Computed values

HSE06 on r2SCAN geometries gives a Zn atom (bonded to 3 O; 3.82 Å from the defect) at an O vacancy (charge +2; the missing O was bonded to 3 In and 1 Ga; nearest metals In at 2.0 Å, Ga at 2.2 Å, In at 2.4 Å, In at 2.8 Å and Zn at 3.5 Å) in a-InGaZnO$_{4}$ (low density, 4.75 g/cc) (remark: such values missed their lab check; a learned potential made the glass) a ⁶⁷Zn C_Q of -48.6 MHz.